InLiRbCsH<sub>6</sub> (space group P3m1, No. 156)
functional: r2SCAN
lowest ω<sub>opt</sub>(Γ) (< 0 if imaginary): 44.62 cm^-1
ε<sub>∞</sub> (isotropic average): 3.290
static refractive index n(0) averaged over directions: 1.814
Δn (n<sub>e</sub> − n<sub>o</sub>): 0.059

RuCrZrTa (space group P4mm, No. 99)
functional: MACE-MPA-0 (machine-learned potential)
lowest ω<sub>opt</sub>(Γ) (< 0 if imaginary): 88.65 cm^-1